First-principles data

| compound | symmetry | case | functional | electron affinity [eV] |
|---|---|---|---|---|
| Ag₂CdSSe₃Sn | Cm | (11-2) facet, top layer Se, then Sn, Se and Ag, from the bulk band edges | r²SCAN+rVV10 | 5.22 |
| alpha-lanthanum metaborate | - | (110) facet, top layer O, then O and B, from the bulk band edges | r2SCAN | 2.23 |